Computed values

[PBE+D3+SOC] NaCd2Ga (#216) (remark: doubtful: the cell and its end members may not have kept one structure): mixing enthalpy with respect to Fm-3m NaCd3 and Fm-3m NaGa3 = -0.080 meV per atom